Calculated properties

At the r²SCAN level, Rb3CrTe4 [I-43m] shows an electronic density of states near the Fermi level (within about 0.2 eV) of 0.586 states/eV per atom, a spin polarization ratio near the Fermi energy of 98.77 % and a largest atomic spin magnetic moment of 1.947 μB. According to GGA-PBEsol, orthorhombic copper germanium telluride (Cu2GeTe3) [No. 44] (+1% uniaxial strain parallel to [001]) has an electronic density of states near the Fermi level (within about 0.2 eV) of 0.176 states/eV per atom, an E_strained − E_unstrained of 0.272 meV atom⁻¹ and a uniaxial stress σ (positive in tension) of 0.381 GPa. According to HSE, monoclinic intermetallic TaW7 [No. 12] (+0.8% uniaxial strain parallel to [100]) has an electronic density of states near the Fermi level (within about 0.2 eV) of 0.275 states/eV per atom, an E_strained − E_unstrained of 1.156 meV atom⁻¹ and a uniaxial stress σ (positive in tension) of 2.465 GPa. At the LDA level, cubic intermetallic MnIr2Sn [No. 225] shows an electronic density of states near the Fermi level (within about 0.2 eV) of 0.666 states/eV per atom, an average vF of 3.031 10⁵ m/s, a spin polarization ratio near the Fermi energy of -12.03 % and a largest atomic spin magnetic moment of 3.573 μB. At the r²SCAN level, orthorhombic manganese tetraboride (MnB4) [No. 58] (uniaxially strained by +1.5% along [001], zero transverse strain) shows an electronic density of states near the Fermi level (within about 0.2 eV) of 0.103 states/eV per atom, a spin polarization ratio near the Fermi energy of -11.82 % and a largest atomic spin magnetic moment of 0.754 μB. According to r²SCAN, Fe5RhPt2 [I4/mmm] has an electronic density of states near the Fermi level (within about 0.2 eV) of 0.828 states/eV per atom, a spin polarization ratio near the Fermi energy of -59.67 % and a largest atomic spin magnetic moment of 3.036 μB. According to optB86b-vdW, Ti2V2C3 [R3m] (at 6 GPa) has an electronic density of states near the Fermi level (within about 0.2 eV) of 0.485 states/eV per atom. According to LDA, orthorhombic intermetallic Nb6MoPd [No. 65] has an electronic density of states near the Fermi level (within about 0.2 eV) of 0.812 states/eV per atom. According to HSEsol, tetragonal PbGe3 (lead germanide) [No. 115] has an electronic density of states near the Fermi level (within about 0.2 eV) of 0.047 states/eV per atom. At the r²SCAN level, tetragonal intermetallic LaPdSn2 [No. 129] shows an electronic density of states near the Fermi level (within about 0.2 eV) of 0.701 states/eV per atom. According to LDA, Ba2Cu2PBiO [Cm] has an electronic density of states near the Fermi level (within about 0.2 eV) of 0.624 states/eV per atom. According to optB88-vdW, tetragonal intermetallic La2Ru3CoIn4 [No. 115] has an electronic density of states near the Fermi level (within about 0.2 eV) of 0.717 states/eV per atom. According to HSE, AgCdSeF [P4/nmm] has an electronic density of states near the Fermi level (within about 0.2 eV) of 0.079 states/eV per atom. At the HSE level, SnMoS2Se2 [Pm] shows an electronic density of states near the Fermi level (within about 0.2 eV) of 0.169 states/eV per atom. At the LDA level, tetragonal intermetallic FePt3Zn2 [No. 123] shows an electronic density of states near the Fermi level (within about 0.2 eV) of 0.790 states/eV per atom, a spin polarization ratio near the Fermi energy of -59.71 % and a largest atomic spin magnetic moment of 2.994 μB. At the HSE level, RuAg3Cu4 [P2/m] shows an electronic density of states near the Fermi level (within about 0.2 eV) of 0.333 states/eV per atom.